GaAlS2Se [Cm] was studied in r²SCAN+rVV10, where its calculated bandgap equals 2.4 eV.

The (110) face of Al2Se3 [#44] (slab thickness = 7.3 Å) was studied in GW (G0W0@r²SCAN), where its calculated bandgap equals 4.5 eV. When bulk Al2Se3 (wurtzite, P63mc) is measured, the band gap is 3.1 eV (298 K).